Simulation summary

compound & space group & method & remark & result \\
\hline
NaBa2Cu3S5 & C2/m & MS2 & - & formation energy per atom -1.1 eV per atom \\
nickel hexathiohypodiphosphate (NiPS$_3$) & C2/m & RPBE & it relaxed far from the starting structure & volume per atom 25 Å³/atom \\